Formula; Space group; Theory; Result
cadmium magnesium sulfide Cd₂Mg₅S₇; R3m; DFT-PBEsol; electron effective mass 0.22 m₀
CoNiAl₂ intermetallic; Pmc2₁; DFT-PBEsol; elastic Debye temperature θ_D 388.0 K